| Compound | Symmetry | Case | Theory | Lowest ω<sub>opt</sub>(Γ) (< 0 if imaginary) [cm-1] |
|---|---|---|---|---|
| MgLa2SnO6 | R-3 | +2.4% uniaxial strain along [0001] | optPBE-vdW | -52.35 |
| RuRh<sub>3</sub> | Pm-3m, no. 221 | on the lattice of Rh3Co | HSE06 hybrid DFT | 187.3 |